## cubic MnZrF<sub>6</sub>, under biaxial strain of +1% in the (001) plane, other dimensions fixed
HSE06 results
nearest-neighbor distance averaged over all atoms: 2.027 angstrom
minimum distance from F to its nearest neighbors: 2.013 angstrom
distance from fluorine to the furthest atom in its first coordination sphere: 2.152 angstrom

## Mn3Rh in Pm-3m, +2.25% biaxial strain in the (001) plane, other dimensions held
PBEsol results
remark: doubtful
nearest-neighbor distance averaged over all atoms: 2.540 angstrom
minimum distance from Mn to its nearest neighbors: 2.540 angstrom
distance from manganese to the furthest atom in its first coordination sphere: 2.568 angstrom

## TiNbZn in Imm2, lattice parameters set to TiNbAl values
r2SCAN results
nearest-neighbor distance averaged over all atoms: 2.814 angstrom
mean bond length between the Zn site and its 12 nearest neighbours: 2.885 angstrom

## Li<sub>6</sub>InSn in P-6m2, lattice parameters set to Mg<sub>6</sub>InSn values
r2SCAN results
nearest-neighbor distance averaged over all atoms: 3.007 angstrom
mean bond length between the Li site and its 12 nearest neighbours: 3.165 angstrom

## Ge<sub>3</sub>C in R-3m, lattice parameters set to Si<sub>3</sub>C values
PBEsol results
nearest-neighbor distance averaged over all atoms: 2.025 angstrom
average first-shell bond length around the Ge site: 2.122 angstrom

## ordered TiTa<sub>0.5</sub>Nb<sub>1.5</sub> in Cmmm, lattice parameters set to Ti<sub>2</sub>TaMo<sub>3</sub> values
r2SCAN results
nearest-neighbor distance averaged over all atoms: 2.723 angstrom
mean bond length between the Nb site and its 8 nearest neighbours: 2.752 angstrom

## Sr2SSe in P4/mmm, -2.25% biaxial strain in the (110) plane, other dimensions held
r2SCAN results
nearest-neighbor distance averaged over all atoms: 3.014 angstrom
minimum distance from S to its nearest neighbors: 3.014 angstrom
distance from sulfur to the furthest atom in its first coordination sphere: 3.083 angstrom

## GeBiTe<sub>2</sub>Se in C2, under biaxial strain of +1% in the (001) plane, other dimensions fixed
r2SCAN+D3(BJ) results
nearest-neighbor distance averaged over all atoms: 2.592 angstrom
minimum distance from Ge to its nearest neighbors: 2.385 angstrom
distance from germanium to the furthest atom in its first coordination sphere: 2.598 angstrom

## Te<sub>2</sub>Se in R3m, under biaxial strain of -3% in the (0001) plane, other dimensions fixed
r2SCAN+D3(BJ) results
nearest-neighbor distance averaged over all atoms: 2.870 angstrom
minimum distance from Te to its nearest neighbors: 2.817 angstrom
distance from tellurium to the furthest atom in its first coordination sphere: 2.976 angstrom

## HfSn<sub>2</sub> in Cmcm, under biaxial strain of -2.25% in the (001) plane, other dimensions fixed
r2SCAN results
nearest-neighbor distance averaged over all atoms: 2.936 angstrom
minimum distance from Sn to its nearest neighbors: 2.913 angstrom
distance from tin to the furthest atom in its first coordination sphere: 3.519 angstrom

## HfVN2 in Pmmn, on the lattice of HfTiN2
r2SCAN results
nearest-neighbor distance averaged over all atoms: 2.117 angstrom
mean bond length between the V site and its 6 nearest neighbours: 2.195 angstrom

## beta-cristobalite SiO<sub>2</sub> in I-42d, shear strain of +3% between the [110] and [001] directions
HSE06 results
nearest-neighbor distance averaged over all atoms: 1.609 angstrom
minimum distance from Si to its nearest neighbors: 1.609 angstrom
distance from silicon to the furthest atom in its first coordination sphere: 1.610 angstrom

## BC8 Si, shear strain of +5.4% between the [001] and [110] directions
r2SCAN results
nearest-neighbor distance averaged over all atoms: 2.318 angstrom
minimum distance from Si to its nearest neighbors: 2.312 angstrom
distance from silicon to the furthest atom in its first coordination sphere: 2.416 angstrom

## Ag<sub>2</sub>PtCuAl<sub>2</sub> in C2, lattice parameters set to Ir<sub>2</sub>PtCuAl<sub>2</sub> values
r2SCAN results
nearest-neighbor distance averaged over all atoms: 2.538 angstrom
mean bond length between the Ag site and its 12 nearest neighbours: 2.742 angstrom

## LiCuGa<sub>2</sub>Se<sub>4</sub> in I-42m, uniaxial [100] strain of +1%, laterally clamped
HSE06 results
nearest-neighbor distance averaged over all atoms: 2.448 angstrom
minimum distance from Li to its nearest neighbors: 2.494 angstrom
distance from lithium to the furthest atom in its first coordination sphere: 2.494 angstrom

## 1T-VSe<sub>2</sub> in P-3m1, shear strain of +3% between the [1-100] and [11-20] directions
r2SCAN+D3(BJ) results
nearest-neighbor distance averaged over all atoms: 2.471 angstrom
minimum distance from V to its nearest neighbors: 2.471 angstrom
distance from vanadium to the furthest atom in its first coordination sphere: 2.508 angstrom